Calculated properties

r2SCAN+rVV10 predicts that barium-doped ZrO2 in the polar Pca2_1 phase, Ba on 3.12% of cation sites with compensating V_O on 1.56% of O sites ((111) epitaxial film, 0% biaxial strain, alloy modeled by one Zr31BaO63 SQS) has an effective coordination number of Ba of 7.0, a mean bond length of Ba of 2.600 Å, an effective coordination number of Zr of 6.6, a mean bond length of Zr of 2.143 Å, an effective coordination number of O of 3.3 and a mean bond length of O of 2.143 Å.